DFT-LDA gives a (001)-oriented surface of B20 RuSi (4.7 Å film) a work function of 4.89 eV.
DFT (PBE) predicts that the (001) surface of PtPdZn2 (Cmcm) (4.0 Å film) has a work function of 4.60 eV.
DFT-LDA predicts that a freestanding sheet of WReS₄ has a work function of 4.57 eV.
hybrid DFT (HSE06) gives a slab model of the (110) surface of GeSe₂ (about 7 Å thick, with S for the outermost Se) (remark: doubtful: this k-mesh is coarse for a metal) a work function of 4.99 eV.
DFT (r2SCAN) predicts that As substituting for Se in a sheet of SnSeTe (14.3% As) (remark: doubtful) has a work function of 5.05 eV.
DFT (PBE) predicts that the (110) surface of Heusler Ni2MnSn (Fm-3m) (6.4 Å film) has a work function of 4.48 eV.
SCAN predicts that a (100)-oriented surface of K₂PbPCl (Cmmm) (6.5 Å film) has a work function of 2.55 eV.
PBE+D3 predicts that a (110)-oriented surface of B1 CdO (11.8 Å film) has a work function of 4.94 eV.
DFT (PBE) gives a slab model of the (111) surface of Ag₃Zn (about 9 Å thick) a work function of 4.59 eV.
DFT (PBEsol) gives a (110)-oriented surface of WSnTe₄ (Imma) (11.1 Å film) (remark: doubtful: the cells may differ in a second way, such as a distortion that only some of them made, so their differences needn't come from the stated change) a work function of 4.59 eV.
DFT (PBEsol) predicts that a (100)-oriented surface of WPtPd (Imm2) (5.5 Å film) has a work function of 5.00 eV.
DFT (PBE) gives the (001) surface of YSc2N3 (Immm) (14.7 Å film) a work function of 3.55 eV.
DFT (r2SCAN) gives a (100)-oriented surface of C54 TiGe₂ (Fddd) (6.2 Å film) a work function of 4.13 eV.
DFT (r2SCAN) predicts that a sheet of 1T-TiSe2 (P-3m1) (4 layers) has a work function of 5.49 eV.
DFT (PBEsol) gives a (100)-oriented surface of Ta₂Ga₃ (P4/m) (15.8 Å film) a work function of 4.30 eV.
DFT (r2SCAN) gives a (010)-oriented surface of TaNbAsP (Imm2) (6.8 Å film) a work function of 4.77 eV.